Calculated properties

| Formula | System | Theory | Remark | E(+2/-1) − EV, with EV of amorphous InGaZnO4 [eV] |
|---|---|---|---|---|
| defect complex of an oxygen vacancy and an added nitrogen atom near the a-SiO2/a-InGaZnO4 heterointerface | at a depth of 6.3 Å in amorphous InGaZnO4 from interface 2 | r²SCAN | one site in one model; the glass itself may hold the carrier; includes a wider rearrangement of the stack; the same calculation in HSE06 missed its lab check | 1.34 |